First-principles data

r²SCAN gives Ag2 Pd5 Sb1 (I4/mmm) a bulk modulus B_0 of 149 GPa. r2SCAN+rVV10 gives Ag1 Bi1 Ca1 Sr1 (F-43m) a bulk modulus B_0 of 39 GPa. r²SCAN predicts that Au3 C6 K1 N6 Ni1 (P312) has a bulk modulus B_0 of 37 GPa. r²SCAN predicts that B2 Ga1 Li3 O6 (P-1) has a bulk modulus B_0 of 73 GPa. r²SCAN predicts that Fe3 Zn1 (Cmmm) has a bulk modulus B_0 of 154 GPa. r²SCAN predicts that Ca1 Ga1 Ge1 Y1 (Amm2) has a bulk modulus B_0 of 63 GPa. r²SCAN predicts that Al1 Nb1 Pt1 (P6_3/mmc) has a bulk modulus B_0 of 198 GPa. r²SCAN predicts that Cu3 Sc1 Y2 (P4/mmm) has a bulk modulus B_0 of 81 GPa. r2SCAN+rVV10 predicts that Bi1 In2 Sn1 (Pmmn) has a bulk modulus B_0 of 52 GPa. r²SCAN predicts that ZrPt2Cu2 (C2/m) has a bulk modulus B_0 of 190 GPa. r²SCAN gives Sr5Zn3 (P4/mmm) a bulk modulus B_0 of 21 GPa. r²SCAN predicts that C1 Cr1 Y2 Zn1 (P4/mmm) has a bulk modulus B_0 of 92 GPa.